Calculated properties

Crystal	Space group	Case	observed	Functional	Remark	Surface energy [J m-2]
CSi3	R3m	(11-20) surface, 4.9 Å film	-	LDA	doubtful: it includes the strain energy of another functional's geometry	1.3
PtNiSi2	Pmn21	(100) surface, 5.2 Å film	-	GGA-PBEsol	-	1.9
rhombohedral Zr2Co2PSb	R3m	(11-20) facet, film thickness 6.3 Å	-	GGA-PBE	-	1.7
tetragonal ZrNbCN	P4/mmm	(110) facet, film thickness 6.9 Å	-	PET-OMat-S (machine-learned potential)	-	1.1
InGaMgO4	R3m	(11-20) surface, 8.4 Å film	-	GGA-PBEsol	-	1.2
rhombohedral InGa2AlSb4 (indium gallium aluminum antimonide)	R3m	(11-20) facet, film thickness 11.0 Å	-	r²SCAN	-	0.5
cubic Co (cobalt)	Fm-3m	(111) facet, film thickness 10.2 Å	Co (Fm-3m): mean surface energy = 2.282 J/m² (high temperature, near melting point)	GGA-PBE	-	2.1
rock salt hafnium carbide	Fm-3m	(110) facet, film thickness 4.9 Å	HfC (phase not stated): mean surface energy = 1.825 J/m² (1773 K, multiphase equilibrium)	PET-OMat-S (machine-learned potential)	-	3.5
CsGaS2-mC16	C2/c	(100) facet, film thickness 10.7 Å	-	PBE+D3(BJ)	doubtful: it includes the strain energy of another functional's geometry	0.3
trigonal VGaSb (vanadium gallium antimonide)	P3112	(0001) facet, film thickness 9.3 Å	-	GGA-PBEsol	-	1.2
tetragonal BeZnO2 (beryllium zinc oxide)	I-42d	(110) facet, film thickness 9.0 Å	-	CHGNet 0.3.0 (machine-learned potential)	-	0.8
monoclinic MgCd2HgSe4 (magnesium cadmium mercury selenide)	Cm	(010) facet, film thickness 8.6 Å	-	GGA-PBEsol	-	0.3
rhombohedral BeSnAs2 (beryllium tin arsenide)	R3m	(11-20) facet, film thickness 6.0 Å	-	LDA	doubtful: it includes the strain energy of another functional's geometry	0.8
tetragonal MoGeSi	I4mm	(110) facet, film thickness 11.5 Å	-	r²SCAN	doubtful: it includes the strain energy of another functional's geometry	2.1
vanadium dioxide(R)	-	(001) facet, film thickness 7.1 Å	-	GGA-PBEsol	doubtful: it includes the strain energy of another functional's geometry	1.4
trigonal In2GaSbAs2	P3m1	(11-20) facet, film thickness 4.3 Å	-	PET-OMat-S (machine-learned potential)	-	0.3
rhombohedral CoCuSi4 (cobalt copper silicide)	R-3m	(11-20) facet, film thickness 5.8 Å	-	GGA-PBEsol	-	1.5
orthorhombic intermetallic W3Mo2	Fmmm	(010) facet, film thickness 6.7 Å	-	RPBE	doubtful: it includes the strain energy of another functional's geometry	3.2
titanium dioxide(B)	C2/m	(001) facet, film thickness 18.8 Å	TiO2 (rutile, P42/mnm): mean surface energy = 2.2 J/m² (anhydrous surface)	SevenNet-0 (machine-learned potential)	-	0.4
CoNi3B2	Fmm2	(110) surface, 3.6 Å film	-	GGA-PBEsol	doubtful: it includes the strain energy of another functional's geometry	3.0
orthorhombic Al5P4As	Imm2	(100) facet, film thickness 7.8 Å	-	GGA-PBEsol	-	0.9
monoclinic intermetallic RuCo5	P2/m	(001) facet, film thickness 6.2 Å	-	r²SCAN	doubtful: it includes the strain energy of another functional's geometry	2.5
tetragonal Ga3P2As	I-4m2	(100) facet, film thickness 3.9 Å	-	PW91	doubtful: it includes the strain energy of another functional's geometry	0.5
Cs2S3	Cmc21	(100) surface, 15.1 Å film	-	GGA-PBEsol	-	0.2
W2GeSi3	Amm2	(010) surface, 4.6 Å film	-	GGA-PBEsol	-	2.3
CsCl-type LaZn	Pm-3m	(110) surface, 8.0 Å film	-	PET-MAD-S 1.6 (machine-learned potential)	-	0.8
monoclinic intermetallic Mn2Cu3	C2/m	(100) facet, film thickness 3.7 Å	-	PET-OMat-S (machine-learned potential)	-	1.7
β-FeB	Pnma	(001) surface, 6.0 Å film	-	SevenNet-0 (machine-learned potential)	-	2.6
6H-zinc sulfide	P63mc	(10-10) facet, film thickness 11.1 Å	-	GGA-PBE	-	0.7
rhombohedral RbKH2 (rubidium potassium hydride)	R-3m	(11-20) facet, film thickness 6.2 Å	-	PBE+D3(BJ)	doubtful: it includes the strain energy of another functional's geometry	0.4
hexagonal WSi2	P6222	(11-20) surface, 7.6 Å film	-	GGA-PBEsol	-	2.3
orthorhombic IrPtSi2 (iridium platinum silicide)	Pmn21	(100) facet, film thickness 7.1 Å	-	GGA-PBEsol	-	2.2